- methylated amorphous SiO2 as a model for SiOCH, with 2.8 Si–CH3 nm⁻² and 1.4 OH nm⁻², hexafluoroacetylacetone (enol) adsorbed, 1.45 nm² surface unit cell, gas-phase pressure of 10 Pa: transition-state theory on optB88-vdW//r2SCAN+rVV10 (remark: not checked against measurements; one patch of a glass that a learned potential made; the slab may have a lower form) lg θeq for molecular adsorption at 250 °C, with no reactions considered -5.2